According to MACE-MPA-0 (machine-learned potential), Sn substituting for Ga in InGaO3 (R-3) (1 in 8) has a substitutional energy of 0.75 eV.
At the WC level, Mn replacing Sc (MnSc) (site 2 of 2) in rhombohedral scandium aluminum oxide ScAlO3 (R3, rhombohedral) (1 in 8) (remark: doubtful: it includes the strain energy of another functional's geometry) shows a substitutional energy of 5.12 eV.